monoclinic ZrO2, Hf–Nb complex (Hf_Zr–Nb_Zr), charge -1, spin 1, about C1 symmetry, nucleus: Nb with 7 O at 2.11 to 2.28 Å, part of the defect and with the most spin
functional: PBEsol on HSE06 geometries
remark: transition-metal guests' couplings missed their lab check; the orbital term is left out, and may be large
axial part (A∥ − A_iso)/2 of the niobium-93 hyperfine tensor: 23.9 MHz